Calculated properties

Task: estimate the hybrid DFT (HSE06) result for a (10-10)-oriented surface of tellurium trioxide (TeO3) (R-3c, No. 167) (5.7 Å thick film).
Answer: VBM depth below vacuum 9.79 eV

Q: What does hybrid DFT (HSE06) give for a CoTiRhSe4(010) slab (Cm, No. 8) (7.0 Å thick film)?
A: The VBM depth below vacuum is 5.56 eV.

Q: What does DFT (r2SCAN) give for the point defect Ti(Hf) in a sheet of hafnium disulfide (HfS2) (25% Ti substitution)?
A: The VBM depth below vacuum is 6.59 eV.

Q: What does TASK give for a sheet of SrPb2O2Cl2 (C2/m) (3 layers)?
A: The VBM depth below vacuum is 6.10 eV.

Task: estimate the mTASK result for a BaSe2S(100) slab (P-42_1m, No. 113) (14.1 Å thick film).
Answer: VBM depth below vacuum 5.19 eV

Task: estimate the DFT (r2SCAN) result for a slab cut parallel to the (10-11) plane of rubidium hafnium chloride (Rb2HfCl6) (parent-cubic {111} orientation, with a thickness of about 12 Å).
Answer: VBM depth below vacuum 7.25 eV

Task: estimate the r2SCAN+D3(BJ) result for a freestanding sheet of Sn2GeS2Se4 (C2/m, No. 12) (1 ML).
Answer: VBM depth below vacuum 6.21 eV

Q: What does r2SCAN+rVV10 give for the (11-20) surface of InMnVF6 (P312) (5.5 Å film)?
A: The VBM depth below vacuum is 5.18 eV.

Task: estimate the MVS result for a CsKS(100) slab (P4/nmm, No. 129) (15.1 Å thick film).
Answer: VBM depth below vacuum 3.10 eV

Q: What does DFT (PBEsol) give for a Ba2PI(11-20) slab (R-3m, No. 166) (7.0 Å thick film)?
A: The VBM depth below vacuum is 2.94 eV.

Task: estimate the DFT (PBEsol) result for a (11-20)-oriented surface of lanthanum lutetium oxide (LaLuO3) (P6_3/mmc, No. 194) (3.8 Å thick film).
Answer: VBM depth below vacuum 4.88 eV

Q: What does WC give for a (10-11)-oriented surface of calcium nitride (Ca3N2) (P-3m1, No. 164) (14.8 Å thick film)?
A: The VBM depth below vacuum is 2.46 eV.

Task: estimate the DFT-LDA result for a MgHg2Se3(100) slab (Imm2, No. 44) (6.5 Å thick film).
Answer: VBM depth below vacuum 5.64 eV

Q: What does HISS give for a GdO2(010) slab (C2/m, No. 12) (5.8 Å thick film)?
A: The VBM depth below vacuum is 5.31 eV.

Task: estimate the HISS result for a Ga3Al2NP4(010) slab (Cm, No. 8) (5.6 Å thick film).
Answer: VBM depth below vacuum 6.30 eV

Q: What does r2SCAN+SOC give for a Cd2HgSSe2(11-20) slab (P3m1, No. 156) (6.4 Å thick film)?
A: The VBM depth below vacuum is 5.77 eV.